Crystal; Space group; Functional; Calculated band gap [eV]; experiment
Sc3ZrIn2N2; P3m1; r2SCAN; 0.00; -
RbSb4F13; I-4; HSE06; 6.07; -
Al2SeS2; Cc; r²SCAN+rVV10; 2.65; -
BaTlPbH; P3m1; r²SCAN+rVV10; 0.00; -
Ca2Cd2N; R-3m; r2SCAN; 0.00; -
Ca3Zn3W2O12; Ia-3d; r2SCAN; 3.27; -
RuSb2Te; P21/c; r²SCAN+rVV10; 0.33; RuSb2Te (skutterudite, Im-3): band gap = 1.2 eV
Li2HgI4; Pm; r2SCAN; 1.89; -
BaSn4O2(BO3)2; C2/c; HSE06; 1.85; -
CsAgBr2; Cmcm; HSE06; 3.31; -
TlLaSe2; Fd-3m; r²SCAN+rVV10; 1.69; -
trigonal Na4Ti5O12; -; r2SCAN; 3.05; -